Simulation summary

regular As-As bond with added 2 H near the interface of Al₂O₃ on As-terminated In₀.₅Ga₀.₅As(001), 1.2 Å from interface 2 on the In₀.₅Ga₀.₅As side, bottom As-terminated In₀.₅Ga₀.₅As(001) surface in contact with Al₂O₃ by TASK (remark: one site in one model; one charge is only metastable; the passivant doesn't stay bonded at the defect; includes a wider rearrangement of the stack; its depth differs with its charge; the same calculation in HSE06 missed its lab check) -> thermodynamic charge-state transition energy (+2/+1) from the valence band top of In₀.₅Ga₀.₅As -1.34 eV, thermodynamic charge-state transition energy (+2/0) from the valence band top of In₀.₅Ga₀.₅As -1.02 eV